Calculated properties

Ti3CuC [No. 221]; r2SCAN meta-GGA; net magnetization: 0.00 μB/atom
chromium mononitride (CrN) [No. 166]; r2SCAN meta-GGA; net magnetization: 0.00 μB/atom
zirconium diiodide (ZrI2) [No. 148]; r2SCAN+D3; net magnetization: 0.11 μB/atom
La2HgCd2As4 [No. 156]; r2SCAN meta-GGA; net magnetization: 0.00 μB/atom
Tl2Cu2HfSe4 [C222]; r2SCAN+rVV10; net magnetization: 0.00 μB/atom
BaZr(PO4)2 [No. 164]; r2SCAN meta-GGA; net magnetization: 0.00 μB/atom
Ni2BeGaGe [No. 156]; DFT (PBEsol); net magnetization: 0.00 μB/atom
AlB2-type ScB2 [P6/mmm]; DFT (PBE); net magnetization: 0.00 μB/atom
CsPtO2 [No. 12]; r2SCAN meta-GGA; net magnetization: 0.00 μB/atom
CsFe2Se3 [Cmcm]; r2SCAN+rVV10; net magnetization: 0.00 μB/atom
chromium disilicide (CrSi2) [No. 139]; r2SCAN meta-GGA; net magnetization: 0.00 μB/atom
MnCo2Ga2 [P-3m1]; DFT (PBE); net magnetization: 0.00 μB/atom
Li3Ti3As4 [No. 164]; r2SCAN meta-GGA (remark: the magnetic order is undecided); net magnetization: 0.09 μB/atom
K2ZnTe2 [No. 72]; r2SCAN+rVV10; net magnetization: 0.00 μB/atom
RaCdSiTe4 [I222]; HSE06+D3; net magnetization: 0.00 μB/atom
TiNbOsB2 [No. 58]; r2SCAN meta-GGA; net magnetization: 0.00 μB/atom
K2AgCrCl6 [No. 164]; r2SCAN+U+rVV10; net magnetization: 0.00 μB/atom
Cs2BiIO6 [No. 225]; r2SCAN+rVV10; net magnetization: 0.00 μB/atom
Lu3NiAl5 [P-62m]; r2SCAN meta-GGA; net magnetization: 0.00 μB/atom
Li2RuNbO6 [No. 146]; r2SCAN meta-GGA; net magnetization: 0.00 μB/atom
YBeScO4 [No. 62]; r2SCAN meta-GGA; net magnetization: 0.00 μB/atom
Hf2N2S [No. 164]; HSE06 hybrid DFT; net magnetization: 0.00 μB/atom
lanthanum tantalate (LaTaO4) [No. 13]; HSE06 hybrid DFT; net magnetization: 0.00 μB/atom
KCaOsO4 [No. 129]; r2SCAN meta-GGA; net magnetization: 0.00 μB/atom